Task: estimate the SCAN result for anatase hafnia (remark: doubtful: it includes the strain energy of another functional's geometry).
Answer: total-energy difference E − E_Pbca 20.25 meV per atom

Q: What does PW91 give for CdSb (Pmmm) (remark: doubtful: it includes the strain energy of another functional's geometry)?
A: The total-energy difference E − E_Pbca is 153.0 meV per atom.